Simulation summary

r²SCAN run on Sc2Rh3In (P-3m1) finished: N_3d(E_F) of Sc in states/(eV·Sc atom) = 0.23, N_4d(E_F) of Rh in states/(eV·Rh atom) = 0.12, N_5s(E_F) of In in states/(eV·In atom) = 0.004, N_5p(E_F) of In in states/(eV·In atom) = 0.18
r²SCAN+rVV10 run on Ba4Sb3 (I-43d) finished: N_5d(E_F) of Ba in states/(eV·Ba atom) = 0.37, N_5s(E_F) of Sb in states/(eV·Sb atom) = 0.011, N_5p(E_F) of Sb in states/(eV·Sb atom) = 1.95
r²SCAN run on Mg2Zn2Ga7 (C2/m) finished: N_3d(E_F) of Zn in states/(eV·Zn atom) = 0.009, N_4s(E_F) of Ga in states/(eV·Ga atom) = 0.079, N_4p(E_F) of Ga in states/(eV·Ga atom) = 0.29
r²SCAN+rVV10 run on HgAs2Cl6 (C2/c) finished: N_5d(E_F) of Hg in states/(eV·Hg atom) = 0.006, N_4s(E_F) of As in states/(eV·As atom) = 0.033, N_4p(E_F) of As in states/(eV·As atom) = 0.46, N_3p(E_F) of Cl in states/(eV·Cl atom) = 0.083